Computed values

Within PBEsol, a Bi-on-Nb substitution (next to 3 C) in Nb$_{4}$Al$_{2}$CN (P$\bar{3}$m1, #164) (sublattice concentration 1/16) is found to have an electronic density of states near the Fermi level (within about 0.4 eV) of 0.458 states/eV per atom.
Within PBEsol+SOC, a Mo-on-Al substitution in B2 ruthenium monoaluminide (Pm$\bar{3}$m, #221) (sublattice concentration 1/16) is found to have an electronic density of states near the Fermi level (within about 0.4 eV) of 0.708 states/eV per atom.
Within r2SCAN+D3(BJ)-ATM, the (0001) surface of Mg4Zn3 (P63/m) (4.6 Å film) is found to have a surface formation energy of 0.9 J/m2.
ScIn3Cr2O12 (Amm2) was studied in HSE06 (remark: doubtful: it includes the strain energy of another functional's geometry), where its ΔE$_{mix}$ vs. I$\bar{4}$2m In$_{2}$CrO$_{6}$ and I$\bar{4}$2m Sc$_{2}$CrO$_{6}$ equals 6.937 meV per atom.
The (010) surface of Ca3Cu2O5 (Immm) (7.6 Å film) was studied in r2SCAN+D4, where its electron affinity equals 4.1 eV.
A Sn-on-Fe substitution in rubidium lithium iron fluoride Rb$_{2}$LiFeF$_{6}$ (Fm$\bar{3}$m, #225) (sublattice concentration 1/4) was studied in PBEsol, where its calculated electronic gap between occupied and empty levels equals 0.000 eV.
the sodium thorium silver selenide Na$_{2}$ThAg$_{2}$Se$_{4}$ (C2/m, #12) was studied in PBEsol, where its V/N equals 24 Å³/atom.
the cobalt aluminum silicide Co$_{8}$Al$_{3}$Si$_{5}$ (P1, #1) was studied in HSE06, where its total magnetic moment per atom equals 0.3 μ_B/atom.